Calculated properties

r²SCAN+rVV10 gives the band of the skeletal bend at Si bonded to C and three O (the lower in wavenumber of 2 such; 2 modes per cell) at the reacting site after the step O-H* + SiPh(OMe)3 → O-SiPh(OMe)2* + MeOH on amorphous SiO2 with 4.1 OH per nm² (1.5 nm² cell) (remark: not checked against measurements; one small patch, and a learned potential made the glass; the product may have lower forms; less sure, as it couples to atoms that were held) a surface-normal component of the infrared intensity per cell of 24 km/mol.